Computed values

Na<sub>2</sub>Ni<sub>5</sub>Co<sub>2</sub>O<sub>14</sub> [P-3] / r2SCAN+rVV10 / formation energy: -1.17 eV/atom
Mn<sub>3</sub>Co<sub>7</sub>Ni<sub>2</sub>Ge<sub>4</sub> [R-3m] / r2SCAN / volume: 11.6 Å³/atom
Zn<sub>2</sub>Pt<sub>3</sub>O<sub>8</sub> [C2/m], NSP calculation / r2SCAN / formation energy: -0.91 eV/atom
CsTaS3 [Pna21] / r2SCAN+rVV10 / density: 4.90 g/cm³ / energy above competing phases: -41 meV/atom / cohesive energy: 5.04 eV/atom
C15 CaPt<sub>2</sub> / PBE / volume: 19.1 Å³/atom
K4PtO4 [C2/m] / r2SCAN / largest atomic moment: 0.66 μB / magnetisation: 0.00 T / lead of parallel spins over the best other order: -2 meV per magnetic atom
LiUSb₂ [No. 129] / r2SCAN+rVV10 / formation energy: -0.64 eV/atom
Ba<sub>4</sub>Pb<sub>3</sub>O<sub>10</sub> [I4/mmm] / r2SCAN / magnetic moment: 0.00 μB/atom
lithium metaplumbate [C2/m] / PBE / density: 6.60 g/cm³ / energy above competing phases: -12 meV/atom / cohesive energy: 4.00 eV/atom
BaSiO3 [Pnma] / PBE / density: 4.26 g/cm³ / energy above competing phases: 30 meV/atom / cohesive energy: 6.13 eV/atom [expt.: BaSiO3 (P212121): density 4.4 g/cm³]
Ni2Al2Si [P2/m] / r2SCAN / volume: 12.9 Å³/atom
RbPd<sub>3</sub>SnAs [C2/m] / the learned potential PET-MAD, at its own relaxed structure and not DFT's / volume, as a learned potential alone relaxes it: 23.70 Å³ per atom / formation energy, as a learned potential alone relaxes it: -0.477 eV per atom / energy above rivals, as a learned potential alone relaxes it: 81 meV per atom